Simulation summary

[GGA-PBEsol] Hf5N4 (hafnium nitride) (space group I4/m, tetragonal), (100) slab, 7.1 Å film: surface energy = 2.3 J/m²
[WC] CaC2N2S2 (space group C2/c, monoclinic), Y on the Ca site, 25% Y (remark: doubtful): net spin moment of the cell = 0.333 μB, largest spin moment on one atom = 0.044 μB
[rev-vdW-DF2] W3MoS8 (space group Pm), sheet, 1 layer: ionization potential = 6.0 eV
[LDA] PtNiCu2 intermetallic (space group I-4m2, tetragonal), Co on the Cu site (site 1 of 2), 25% Co (remark: doubtful: the average over energy may be far from the value at the Fermi level itself, and can even change the other way): density of states within about 0.4 eV of the Fermi level = 1.145 states/eV per atom